{"formula": "Mg2Ge2SbAs2P", "sg": "C2", "xc": "r2SCAN", "formation energy [eV/atom]": -0.30}
{"formula": "PdAu3In3Sn3", "sg": "P3m1", "case": "neutral antisite Pd on the Sn sublattice (6-fold site), 30-atom host supercell", "xc": "r2SCAN", "remark": "doubtful", "density of states within about 0.4 eV of the Fermi level [states/eV per atom]": 0.362}
{"formula": "V4Rh", "sg": "C2/m", "case": "(010) surface, 8.3 Å film", "xc": "r2SCAN-L", "calculated band gap [eV]": 0.00}
{"formula": "TaRh2Zn(100) slab", "sg": "I4/mmm", "case": "slab thickness = 8.1 Å", "xc": "r2SCAN", "mean distance to the nearest neighbour [Å]": 2.624, "distance between the film's outermost nuclei [Å]": 6.468, "shortest distance between two atoms [Å]": 2.592}
{"formula": "LaCuO2", "sg": "P63/mmc", "case": "substitutional Lu impurity at the La site, site fraction 1/8", "xc": "r2SCAN", "substitution energy [eV]": 0.17}
{"formula": "TaTiRu4Rh2Al4", "sg": "I4mm", "xc": "LAK", "density of states within about 0.4 eV of the Fermi level [states/eV per atom]": 0.246}
{"formula": "YTaN2O", "sg": "Pmc21", "case": "(110) surface, 9.0 Å film", "xc": "HSE06", "ionization potential [eV]": 5.02}
{"formula": "Co4PdNi(11-20) slab", "sg": "P-6m2", "case": "slab thickness = 6.3 Å", "xc": "WC", "density of states within about 0.2 eV of the Fermi level [states/eV per atom]": 1.127, "spin polarisation near the Fermi level [%]": -73.35, "largest spin moment on one atom [μB]": 1.961}